First-principles data

CH₂CHCH on Si-terminated C54-TiSi₂(111) by rev-vdW-DF2 (remark: this method missed its lab check) => ΔE_form (ref. CH₄(g) and H₂(g)) 2.72 eV
TaNiB2 (Pnma), r2SCAN structure, axes b < a < c by r2SCAN with spin–orbit coupling => specific Sharvin conductance, (111) plane 0.326 ×10¹⁵ S/m²
process IrClBr₂(g) + e⁻ → IrBr₂(g) + Cl⁺(g) + 2e⁻ by r2SCAN-D4//ωB97X-D3(BJ) (remark: not checked against measurements) => thermochemical threshold Eth(0 K) 15.82 eV
amorphous In-Ga-O with In:Ga = 1:1, O atom (bonded to 3 In and 1 Ga; 3.72 Å from the defect) at interstitial H (charge +1; as a hydroxyl; nearest metals Ga at 2.4 Å, Ga at 2.5 Å, In at 2.5 Å, In at 2.6 Å and Ga at 3.1 Å) by LAK on r2SCAN geometries (remark: such values missed their lab check; a learned potential made the glass) => electric quadrupole coupling constant C_Q of the O-17 nucleus -1.58 MHz
bare Ru(0001), reaction Ta(NMe2)5 → C10H29N5Ta* + H* (by C-H scission; Ta(NMe2)5 = pentakis(dimethylamido)tantalum) at a full inhibitor layer of (dimethylamino)trimethylsilane (bound by SiMe3(NMe2) → SiC5H14N* + ½ H2; 1.9 per nm²), 1.57 nm² cell by rev-vdW-DF2//r2SCAN+rVV10 (remark: not checked against measurements; the inhibitors move aside, over an unknown barrier) => E(adsorbed products) − E(separated reactants) 0.39 eV
monoclinic Ga₂O₃, Sb_Ga center, energetically preferred configuration in each charge state by HSE06 (remark: not checked against measurements) => change in defect formation energy at -1.5% volumetric strain under hydrostatic deformation, charge state +2, Fermi level at the VBM 95 meV, change in defect formation energy at +1.5% volumetric strain under hydrostatic deformation, charge state +2, Fermi level at the VBM -96 meV, change in defect formation energy at -2% biaxial strain in the (001) plane for charge state +2, with the Fermi level at the VBM 145 meV, change in defect formation energy at +2% biaxial strain in the (001) plane for charge state +2, with the Fermi level at the VBM 34 meV, change in defect formation energy at -1% strain under uniaxial stress along [100], charge state +2, Fermi level at the VBM -4 meV, change in defect formation energy at +1% strain under uniaxial stress along [100], charge state +2, Fermi level at the VBM 6 meV
isolated system of one neutral niobium atom and one neutral rhodium atom, lowest state identified, atoms colliding head-on, vs. initial relative kinetic energy by scalar-relativistic r2SCAN (remark: not checked against measurements) => r_min(E = 1 eV) 1.653 angstrom, r_min(E = 3 eV) 1.606 angstrom, r_min(E = 10 eV) 1.495 angstrom, r_min(E = 30 eV) 1.336 angstrom, r_min(E = 100 eV) 1.116 angstrom, r_min(E = 300 eV) 0.905 angstrom
SnO₂ (P42/mnm) heavily doped with Hf to 1.7×10²¹ cm⁻³ (6.25% substitution of Sn), neutral dopants on a regular lattice, r2SCAN cell of the dopant-free crystal, SOC off by TASK on r2SCAN geometries (remark: not checked against measurements) => impurity scattering potential for electrons (rms matrix element times cell volume) at q = 0.82 Å⁻¹ and 1.90 eV from the conduction band edge 52 eV Å³
stack of α-In2Se3-type Ga2Se3 (fourfold side down), α-In2Se3-type Ga2Se3 (fourfold side down) and α-In2Se3-type Ga2Se3 (fourfold side up) (bottom to top) in AbBcA BaAcB AcBbA stacking, site letters run upward through the stack, cations lowercase and anions uppercase by rev-vdW-DF2 (remark: not checked against measurements; rough, as the gap is nearly or fully closed) => perpendicular separation of neighbouring atomic planes across the gap between layers 1 and 2 from the bottom 3.162 angstrom, perpendicular separation of neighbouring atomic planes across the gap between layers 2 and 3 from the bottom 3.026 angstrom
cubic CeO₂, Alᵢ center by r2SCAN => Q_Bader(Al), q = +3 2.55 e
an isolated pair of neutral B and Kr atoms, lowest electronic state found, relative to the separate atoms by scalar-relativistic Hartree-Fock (remark: not checked against measurements) => two-body interaction energy at 1.5 Å separation 6.710 eV, two-body interaction energy at 1.6 Å separation 4.960 eV, two-body interaction energy at 1.8 Å separation 3.004 eV, two-body interaction energy at 2 Å separation 1.872 eV, two-body interaction energy at 2.2 Å separation 1.177 eV, two-body interaction energy at 2.4 Å separation 0.727 eV
an isolated pair of neutral Cr and Nb atoms, lowest electronic state found, spin-unrestricted by scalar-relativistic r2SCAN => number of excess majority-spin electrons at a distance of 0.6 Å 1, number of excess majority-spin electrons at a distance of 0.7 Å 1, number of excess majority-spin electrons at a distance of 0.8 Å 1, number of excess majority-spin electrons at a distance of 0.9 Å 1, number of excess majority-spin electrons at a distance of 1 Å 1, number of excess majority-spin electrons at a distance of 1.1 Å 1
amorphous In-Ga-Zn-O (In:Ga:Zn = 1:3:2), Ga atom (bonded to 4 O; 3.94 Å from the defect) at an O vacancy holding one H (charge -1; as H on metal; the missing O was bonded to 1 In and 3 Ga; nearest metals Ga at 1.8 Å, Ga at 2.2 Å, In at 2.2 Å, Ga at 2.4 Å and Ga at 3.0 Å) by HSE06 on r2SCAN geometries (remark: such values missed their lab check; a learned potential made the glass; metals trap two of the electrons, and in HSE06 such forms are almost never as stable as charge +1; includes a lasting rearrangement of the glass) => ⁷¹Ga quadrupolar coupling constant C_Q -18.0 MHz
ZnGaInO₄ (P2/m), Fᵢ-Hᵢ pair, Ga and Zn ordered in rows, charge 0, C1 symmetry, local vibrational mode: the 5th highest of 6 by r2SCAN => mode kinetic energy fraction on O at 2.31 Å from the defect F atom (higher value of 2 such neighbors) 0.65, proportion of the vibrational mode's kinetic energy localised on the fluorine of the defect 0.08, kinetic energy distribution (KED) fraction for the more weakly contributing of 2 O atoms located 2.31 Å from the defect F 0.06, normalized kinetic energy distribution (KED) weight in the mode for a neighboring O atom 0.97 Å away from the defect's H 0.06, proportion of the vibrational mode's kinetic energy localised on the hydrogen of the defect 0.04
CH₃C(C)NCHC adsorbed on the Ni(111) surface by rev-vdW-DF2 => minimum adsorbate–surface C–Ni distance 1.85 angstrom, longest carbon-carbon bond length in the adsorbate 1.50 angstrom, longest carbon-nitrogen bond length in the adsorbate 1.35 angstrom
amorphous In-Ga-Zn-O (In:Ga:Zn = 1:1:4), O atom (bonded to 1 In, 1 Ga and 1 Zn; 3.58 Å from the defect) at an O vacancy (charge +2; the missing O was bonded to 1 In, 1 Ga and 1 Zn; nearest metals Ga at 1.9 Å, In at 2.1 Å, Zn at 2.3 Å, Zn at 3.2 Å and Zn at 3.3 Å) by r2SCAN (remark: such values missed their lab check; a learned potential made the glass; includes a lasting rearrangement of the glass; the sign means little, as η is near 1) => electric quadrupole coupling constant C_Q of the O-17 nucleus -2.91 MHz, electric field gradient asymmetry parameter 0.90